HSE06 ΔSCF on r2SCAN+rVV10 geometries gives a Hf atom (in Cl3Hf; bonded to 3 Cl, and to 3 N of the surface) of the adsorbed product of the step HfCl4 → HfCl3* + Cl* on bare (0001) β-Si₃N₄ (adsorption density 0.67 nm⁻²) (remark: its lab check passed, but had no case like this; the surface is metastable, as it has a lower form; its calibration, in a metal, may not carry over; the product may have lower forms; less sure, as electrons probably drifted into a level that the hole pulls down; less sure for a transition metal in a compound) a binding energy Eb of the hafnium 4f7/2 level with respect to the vacuum level of the surface without adsorbates (calibrated to one measured line) of 22.90 eV. r2SCAN ΔSCF on r2SCAN+rVV10 geometries predicts that a Hf atom (bonded to 4 Cl, and to N of the surface) of intact adsorbed HfCl4 on adsorbate-free cubic-phase TaN(100) with structural distortion (adsorption density 0.65 nm⁻²) (remark: its lab check passed, but had no case like this; the thin slab distorts; the surface is metastable, as it has a lower form; the slab is probably too thin, so it may be 0.4 eV off; its calibration, in a metal, may not carry over; less sure for a transition metal in a compound) has a Hf 4f7/2 core-level binding energy (CLBE, Fermi-level reference, aligned to one measured peak) of 15.65 eV. r2SCAN ΔSCF on r2SCAN+rVV10 geometries predicts that a surface Hf atom (bonded to 3 O and 4 F, and to N of the adsorbate; 2.1 Å below the adsorbate-free surface's top heavy atom) beside intact adsorbed pyridine on F-terminated m-HfO₂(1̄11) (18.3 F nm⁻²) (adsorption density 0.76 nm⁻²) (remark: its lab check passed, but had no case like this; the surface is metastable, as it has a lower form; its calibration, in a metal, may not carry over; a bond of the surface opens; less sure for a transition metal in a compound) has a binding energy Eb of the hafnium 4f7/2 level with respect to the vacuum level of the surface without adsorbates (calibrated to one measured line) of 24.68 eV. r2SCAN ΔSCF on r2SCAN+rVV10 geometries predicts that a Hf atom (in C6H18HfN3; bonded to 3 N, and to 3 Ir of the surface) of the adsorbed product of the step Hf(NMe2)4 → Hf(NMe2)3* + NMe2* on adsorbate-free Ir (111) facet (adsorption density 0.98 nm⁻²) (remark: its lab check passed, but had no case like this; its calibration, in a metal, may not carry over; the product may have lower forms; less sure for a transition metal in a compound) has a Hf 4f7/2 core-level binding energy (CLBE, Fermi-level reference, aligned to one measured peak) of 15.03 eV. PBEsol ΔSCF on r2SCAN+rVV10 geometries predicts that a Hf atom (bonded to 4 O, and to O of the surface) of intact adsorbed Hf(OEt)4 on (101) surface of α-cristobalite SiO₂ with a single-silanol density of 4.9 nm⁻² (adsorption density 0.61 nm⁻²) (remark: its lab check passed, but had no case like this; its calibration, in a metal, may not carry over; at best metastable, as a reacted form is lower; less sure for a transition metal in a compound) has a binding energy Eb of the hafnium 4f7/2 level with respect to the vacuum level of the surface without adsorbates (calibrated to one measured line) of 21.18 eV. PBEsol ΔSCF on r2SCAN+rVV10 geometries predicts that a Hf atom (bonded to 12 C) of gaseous bis(cyclopentadienyl)dimethylhafnium (HfCp2Me2) (isolated gas-phase molecule) (remark: its lab check passed, but lacked some of these elements; its calibration, in a metal, may not carry over; less sure for a transition metal in a compound) has a binding energy Eb of the hafnium 4f7/2 level with respect to the vacuum level on a scale anchored to one measured peak of 20.79 eV. PBEsol ΔSCF on r2SCAN+rVV10 geometries gives a Hf atom (in Cl3Hf; bonded to 3 Cl, and to 2 O of the surface) of the adsorbed product of the step O-H* + HfCl4 → O-HfCl3* + HCl on hydroxylated wurtzite ZnO(0001), with 5.6 bridging OH per nm² (coverage 0.92 per nm²) (remark: its lab check passed, but had no case like this; the slab has an unscreened polarization field; the slab's own field lowers the top's lines by roughly 0.2 eV against the substrate's; its calibration, in a metal, may not carry over; the product may have lower forms; less sure for a transition metal in a compound) a binding energy Eb of the hafnium 4f7/2 level with respect to the vacuum level of the surface without adsorbates (calibrated to one measured line) of 19.00 eV. r2SCAN ΔSCF on r2SCAN+rVV10 geometries predicts that a Hf atom (bonded to 10 C and 2 Cl, and to O of the surface) of intact adsorbed HfCp2Cl2 on OH-terminated amorphous Al₂O₃ (7.2 OH nm⁻²) (adsorption density 0.90 nm⁻²) (remark: its lab check passed, but had no case like this; one small patch, and a learned potential made the glass; the surface is metastable, as it has a lower form; its calibration, in a metal, may not carry over; less sure for a transition metal in a compound) has a binding energy Eb of the hafnium 4f7/2 level with respect to the vacuum level of the surface without adsorbates (calibrated to one measured line) of 21.69 eV. HSE06 ΔSCF on r2SCAN+rVV10 geometries gives a Hf atom (in C8H25HfN4; bonded to 4 N, and to O of the surface) of reacted Hf(NMe2)4 (turned into C8H25HfN4 (with H from the slab, on O)) on 4H-SiC(0001):OH (all top Si atoms singly terminated) (adsorption density 1.02 nm⁻²) (remark: its lab check passed, but had no case like this; an idealized termination; its calibration, in a metal, may not carry over; other products may be lower; less sure for a transition metal in a compound) a binding energy Eb of the hafnium 4f7/2 level with respect to the vacuum level of the surface without adsorbates (calibrated to one measured line) of 20.87 eV. PBEsol ΔSCF on r2SCAN+rVV10 geometries gives a Hf atom (bonded to 4 Cl, and to Ge of the surface) of intact adsorbed HfCl4 on clean Ge(100)-p(2×2) surface with asymmetric dimers (adsorption density 0.78 nm⁻²) (remark: its lab check passed, but had no case like this; its calibration, in a metal, may not carry over; less sure, as electrons probably drifted into a level that the hole pulls down; less sure for a transition metal in a compound) a binding energy Eb of the hafnium 4f7/2 level with respect to the vacuum level of the surface without adsorbates (calibrated to one measured line) of 21.08 eV. RPBE ΔSCF on r2SCAN+rVV10 geometries gives a Hf atom (bonded to 3 N and 5 C, and to O of the surface) of intact adsorbed HfCp(NMe2)3 on Ru(0001) with a quarter monolayer of atomic oxygen adsorbed at hcp hollows in a (2×2) arrangement (adsorption density 0.99 nm⁻²) (remark: its lab check passed, but had no case like this; its calibration, in a metal, may not carry over; less sure for a transition metal in a compound) a Hf 4f7/2 core-level binding energy (CLBE, Fermi-level reference, aligned to one measured peak) of 15.58 eV. PBEsol ΔSCF on r2SCAN+rVV10 geometries predicts that a Hf atom (in Cl3Hf; bonded to 3 Cl, and to 3 O of the surface) of the adsorbed product of the step HfCl4 → HfCl3* + Cl* on TiO₂(110) (rutile, clean surface) (adsorption density 0.87 nm⁻²) (remark: its lab check passed, but had no case like this; its calibration, in a metal, may not carry over; the product may have lower forms; less sure for a transition metal in a compound) has a binding energy Eb of the hafnium 4f7/2 level with respect to the vacuum level of the surface without adsorbates (calibrated to one measured line) of 22.11 eV. r2SCAN ΔSCF on r2SCAN+rVV10 geometries predicts that a Hf atom (bonded to 4 Br, and to O of the surface) of intact adsorbed HfBr4 on TiN(111), with a full layer of O in the places of the next N, and H on one O in three (coverage 1.08 per nm²) (remark: its lab check passed, but had no case like this; an idealized termination; its calibration, in a metal, may not carry over; less sure for a transition metal in a compound) has a Hf 4f7/2 core-level binding energy (CLBE, Fermi-level reference, aligned to one measured peak) of 16.84 eV. r2SCAN ΔSCF on r2SCAN+rVV10 geometries predicts that a Hf atom (in Cl3Hf; bonded to 3 Cl, and to 2 F of the surface) of reacted HfCl4 (split into Cl3FHf (with F from the slab, on F) and Cl (on Si)) on F/Si(111) (1 ML, one F on each top Si) (adsorption density 0.87 nm⁻²) (remark: its lab check passed, but had no case like this; an idealized termination; its calibration, in a metal, may not carry over; other products may be lower; less sure for a transition metal in a compound) has a binding energy Eb of the hafnium 4f7/2 level with respect to the vacuum level of the surface without adsorbates (calibrated to one measured line) of 23.65 eV.